Q: What does sX-LDA give for TaReTe<sub>4</sub> in Pmmn, orthorhombic?
A: The calculated band gap is 0.6 eV.

Q: What does TPSS give for TaMoNiAl in F-43m (-0.75% uniaxial strain along [001])?
A: The calculated band gap is 0.0 eV.